Simulation summary

Calculations on a fcc gold (111)/orthorhombic yttrium orthoaluminate (100) junction with r2SCAN+rVV10 (remark: this method failed a lab check: work of separation) yield a work of separation (WoS) of 0.989 J m-2.
Calculations on copper (001) deposited on Ta-ended ditantalum nitride (0001) (ε-Fe2N type) with r2SCAN+rVV10 yield an interfacial cleavage energy of 4.41 J m-2, a work of adhesion W_ad (at most 2γ_metal) of 4.04 J m-2, a Young's contact angle of 0 ° and an interfacial distance of 1.99 Å.
With r2SCAN+rVV10, we obtain for a fcc copper (111)/tetragonal tin dioxide (101) junction, coincidence cell 2 (remark: this method failed a lab check: work of separation) a work of separation (WoS) of 1.80 J m-2.
Calculations on a cubic boron arsenide (111)B/cubic thallium hexachloroplatinate (111) junction with r2SCAN+rVV10 yield a work of separation (WoS) of 0.879 J m-2, a smallest cross-interface atomic separation of 1.83 Å and a dipole-induced potential shift at the interface of -0.430 eV.
With r2SCAN+rVV10, we obtain for a tetragonal tantalum arsenide (101)/cubic boron arsenide (111)B junction, coincidence cell 3 (remark: this method failed a lab check: work of separation) a work of separation (WoS) of 2.17 J m-2.
Calculations on a cubic calcium sulfide (100)/tetragonal Sr2ZnN2 (001) junction, coincidence cell 2 with r2SCAN+rVV10 yield a work of separation (WoS) of 0.463 J m-2, a smallest cross-interface atomic separation of 2.38 Å and a dipole-induced potential shift at the interface of 0.748 eV.
With r2SCAN+rVV10, we obtain for a fcc copper (110)/orthorhombic lanthanum yttrium oxide (001) junction (remark: this method failed a lab check: work of separation) a work of separation (WoS) of 1.67 J m-2.
With r2SCAN+rVV10, we obtain for a face-centered cubic silver (111)/tetragonal zirconia (100) junction, coincidence cell 4 (remark: this method failed a lab check: work of separation) a work of separation (WoS) of 0.942 J m-2.
With r2SCAN+rVV10, we obtain for a rhombohedral strontium nitride bromide (10-14)/trigonal CaMg2As2 (0001) junction a work of separation (WoS) of 0.981 J m-2, a smallest cross-interface atomic separation of 2.05 Å and a dipole-induced potential shift at the interface of -1.30 eV.
With r2SCAN+rVV10, we obtain for a trigonal CaO2H2 (0001)/cubic hafnium oxide (111) junction a work of separation (WoS) of 0.488 J m-2, a smallest cross-interface atomic separation of 1.70 Å and a dipole-induced potential shift at the interface of -1.65 eV.
With r2SCAN+rVV10, we obtain for a hexagonal molybdenum ditelluride (0001)/trigonal SrMg2N2 (0001) junction a work of separation (WoS) of 0.597 J m-2, a smallest cross-interface atomic separation of 3.01 Å and a dipole-induced potential shift at the interface of 0.770 eV.
Calculations on copper (001) deposited on niobium pentoxide (100) (B-type pentoxide type) with r2SCAN+rVV10 (remark: this method failed a lab check: a work of adhesion's change between two substrates) yield an interfacial cleavage energy of 1.06 J m-2, a work of adhesion W_ad (at most 2γ_metal) of 1.06 J m-2 and a Young's contact angle of 119 °.